First-principles data

| Compound | Space group | Case | Method | Remark | Result |
|---|---|---|---|---|---|
| hexagonal BN | - | uniaxially strained by +3% along [0001] | optB88-vdW | doubtful | harmonic average of the effective mass of holes over crystal directions 1.026 m₀ |
| InGaPAs | No. 115 | ε_biax = +1.5% in the (001) plane, all other strains zero | DFT-PBEsol | doubtful: the gap is so narrow that the bands may be inverted | harmonic average of the effective mass of holes over crystal directions 0.048 m₀ |
| Ga8PAs6Sb | No. 25 | biaxial ε_∥ = +1%, (001) plane | DFT-PBEsol | doubtful: the gap is so narrow that the bands may be inverted | harmonic average of the effective mass of holes over crystal directions 0.046 m₀ |
| CdZn3O4 | No. 6 | biaxial ε_∥ = -1.5%, (001) plane | DFT-PBE | - | harmonic average of the effective mass of holes over crystal directions 0.227 m₀; E_strain 2.883 meV atom⁻¹; average in-plane normal stress (+ tensile, − compressive) -2.203 GPa |
| SnGeSi2O8 | Cmm2 | - | RPBE+D3 | - | harmonic average of the effective mass of holes over crystal directions 1.435 m₀ |
| In3GaSe2S2 | No. 156 | - | PBEsol+D3(BJ)+SOC | - | harmonic average of the effective mass of holes over crystal directions 0.176 m₀ |
| SrBaHf2O6 | No. 65 | same cell size and shape as SrBaTi2O6 | PBEsol+U | doubtful | harmonic average of the effective mass of holes over crystal directions 1.140 m₀ |
| LaAgO2 | No. 166 | same cell size and shape as LuAgO2 | MS2 | - | harmonic average of the effective mass of holes over crystal directions 0.515 m₀ |
| SnSi2O6 | No. 15 | - | DFT-PBEsol | doubtful | harmonic average of the effective mass of holes over crystal directions 3.581 m₀ |
| AgPO2H2 | C2/m | - | DFT (LDA) | - | harmonic average of the effective mass of holes over crystal directions 1.159 m₀ |
| GeBiSbSe4 | No. 160 | - | DFT-r2SCAN | - | harmonic average of the effective mass of holes over crystal directions 0.575 m₀ |
| Tl2LiSbI6 | No. 225 | - | DFT (LDA) | doubtful | harmonic average of the effective mass of holes over crystal directions 1.033 m₀ |
| CsAlSiO4 | No. 1 | - | DFT (LDA) | doubtful | harmonic average of the effective mass of holes over crystal directions 6.364 m₀ |
| NaAgLi2H8N4 | No. 5 | - | DFT-PBEsol | doubtful | harmonic average of the effective mass of holes over crystal directions 1.753 m₀ |
| GeSi7C8 | No. 156 | uniaxially strained by -0.75% along [0001] | GFN1-xTB (tight binding) | - | harmonic average of the effective mass of holes over crystal directions 0.891 m₀; E_strain 0.848 meV atom⁻¹; uniaxial tensile stress (negative in compression) -3.167 GPa |
| YScInN3 | No. 107 | - | r²SCAN+rVV10 | - | harmonic average of the effective mass of holes over crystal directions 0.412 m₀ |
| BaSrTi2O6 | No. 123 | biaxial ε_∥ = -0.75%, (100) plane | DFT-PBEsol | doubtful | harmonic average of the effective mass of holes over crystal directions 1.143 m₀ |
| Au2PbS3 | No. 9 | +1% strain along the [010] axis, no transverse cell relaxation | DFT-PBE | - | harmonic average of the effective mass of holes over crystal directions 0.371 m₀ |
| Mg2Zn3O5 | No. 160 | at 1.5 gigapascals | DFT (LDA) | - | harmonic average of the effective mass of holes over crystal directions 0.866 m₀ |
| GaAlP2 | No. 115 | same cell size and shape as InAlP2 | RPBE | - | harmonic average of the effective mass of holes over crystal directions 0.213 m₀ |
| PbZrO3 | No. 38 | - | vdW-DF | - | harmonic average of the effective mass of holes over crystal directions 0.646 m₀ |
| AlNbO4 | No. 115 | at 20 gigapascals | vdW-DF | doubtful | harmonic average of the effective mass of holes over crystal directions 1.134 m₀ |
| Ta2O5 | No. 59 | - | DFT-PBE | - | harmonic average of the effective mass of holes over crystal directions 2.268 m₀ |
| Pb3CdS4 | No. 47 | - | rSCAN | - | harmonic average of the effective mass of holes over crystal directions 0.121 m₀ |